## STeW, nanosheet, 2L, parallel, top-layer S over bottom-layer Te
DFT (r2SCAN) results
remark: doubtful
electron affinity: 3.07 eV

## S₂W, nanosheet, two monolayers in the same orientation, sulfur above sulfur
RPBE results
electron affinity: 3.68 eV

## Bi2Te2S, sheet, two layers, turned 180°, Te over S
r2SCAN+D3(BJ) results
electron affinity: 4.47 eV

## Bi₂SeTe₂, nanosheet, two monolayers stacked with a 180° twist, tellurium above selenium
MS2 results
remark: doubtful
electron affinity: 5.30 eV

## MoSe₂, nanosheet, two monolayers in the same orientation, selenium above selenium
PBE+D2 results
electron affinity: 3.89 eV

## GaInTe₂, nanosheet, bilayer, parallel stacking, Te above a hollow site
DFT-LDA results
remark: doubtful
electron affinity: 4.39 eV

## Bi2Se3, sheet
PBE+D3(BJ) results
electron affinity: 4.98 eV

## InSe, sheet
PBE+D3(BJ) results
electron affinity: 4.33 eV

## InTe, sheet, two layers, turned 180°, Te over Te
PBE+D3(BJ) results
electron affinity: 3.93 eV

## CdInAlS4, sheet, two layers, turned 180°, S over a deeper S
RPBE+D3 results
remark: doubtful
electron affinity: 3.95 eV

## S₂Zr, nanosheet, bilayer, parallel stacking, S above subsurface S
r2SCAN+rVV10 results
electron affinity: 5.39 eV

## MoTe₂, nanosheet, double layer, 180° relative rotation, Te facing a hollow of the other layer
hybrid DFT (HSE06) results
electron affinity: 3.67 eV

## MoSTe, nanosheet
PBE+D3(BJ) results
remark: doubtful
electron affinity: 3.28 eV

## MoSeTe, nanosheet, two monolayers stacked with a 180° twist, selenium above tellurium
DFT-LDA results
remark: doubtful
electron affinity: 3.68 eV

## HfSTe, nanosheet
PBE+D3(BJ) results
electron affinity: 5.17 eV

## PtSe₂, nanosheet, bilayer, parallel stacking, Se above subsurface Se
PBE+D3(BJ) results
electron affinity: 4.58 eV